r2SCAN+rVV10 predicts that Ba4Sb2ICl (#166) has a formation energy from the elements of -1.80 eV/atom.
DFT (r2SCAN) predicts that BaTaO3Br (Cmc21) has a formation energy from the elements of -2.97 eV/atom.
DFT (r2SCAN) predicts that CaPdPb (#189) has a formation energy from the elements of -0.69 eV/atom.
DFT (r2SCAN) gives LiScHf2N4 (I-4m2) a formation energy from the elements of -1.82 eV/atom.
DFT (r2SCAN) predicts that Ba2Sr2Ti3GeO12 (#166) has a formation energy from the elements of -3.18 eV/atom.
r2SCAN+rVV10 predicts that NaAuTe (#51) has a formation energy from the elements of -0.53 eV/atom.
r2SCAN+rVV10 gives Ta4VWRu2 (#139) a formation energy from the elements of -0.33 eV/atom.
DFT (PBEsol) predicts that ThAu2Al2 (#139) has a formation energy from the elements of -0.69 eV/atom.
r2SCAN+rVV10 predicts that ZrNBr (Pmmn) has a formation energy from the elements of -1.91 eV/atom.
DFT (r2SCAN) gives LiMgRhAl (F-43m) a formation energy from the elements of -0.56 eV/atom.
DFT (r2SCAN) gives CaHfMnH6 (#216) a formation energy from the elements of -0.35 eV/atom.
DFT (r2SCAN) predicts that SrLaBr5 (#14) has a formation energy from the elements of -2.33 eV/atom.
DFT (r2SCAN) predicts that HfNiH3 (Cmcm) has a formation energy from the elements of -0.43 eV/atom.
r2SCAN+rVV10 gives CdAs (Pbca) a formation energy from the elements of -0.15 eV/atom.
DFT (r2SCAN) gives Hf2PdSb3 (P-4m2) a formation energy from the elements of -0.54 eV/atom.
DFT (r2SCAN) predicts that Li2AuIn (#216) has a formation energy from the elements of -0.52 eV/atom.
DFT (r2SCAN) gives Zr5Tc (#12) a formation energy from the elements of -0.13 eV/atom.
DFT (PBEsol) predicts that RbLi2AcF6 (#123) has a formation energy from the elements of -3.39 eV/atom.
r2SCAN+rVV10 predicts that CsHgScSe3 (#11) has a formation energy from the elements of -1.31 eV/atom.
DFT (PBEsol) gives Th3Cd2C (#213) a formation energy from the elements of -0.19 eV/atom.
DFT (r2SCAN) gives Li2O (#194) a formation energy from the elements of -1.79 eV/atom. When Li2O (Fm-3m) is measured, the formation enthalpy is -596 kJ/mol (298 K).
r2SCAN+rVV10 predicts that InTe (#194) has a formation energy from the elements of -0.44 eV/atom. In experiments on InTe (I4/mcm), the formation enthalpy is -17.2 kcal/mol (298 K).
r2SCAN+rVV10 predicts that NaYOsH6 (#216) has a formation energy from the elements of -0.59 eV/atom.
DFT (r2SCAN) gives Cs2CdTiSe4 (Imm2) a formation energy from the elements of -1.33 eV/atom.
DFT (PBE) gives Ca2Cd2N (#164) a formation energy from the elements of -0.51 eV/atom.
DFT (r2SCAN) gives ThRhSb (#186) a formation energy from the elements of -1.09 eV/atom.
DFT (r2SCAN) gives ScBO3 (#36) a formation energy from the elements of -3.19 eV/atom.
DFT (r2SCAN) predicts that titanite-type CaGe2O5 (C2/c) has a formation energy from the elements of -2.28 eV/atom.
DFT (r2SCAN) predicts that YbNiBN (#129) has a formation energy from the elements of -1.14 eV/atom.
DFT (PBE) predicts that ScReB2 (#62) has a formation energy from the elements of -0.66 eV/atom.
rev-vdW-DF2 gives HgPSeS2 (P-1) a formation energy from the elements of -0.17 eV/atom.
optB86b-vdW gives Ti4CCl4 (#164) a formation energy from the elements of -1.48 eV/atom.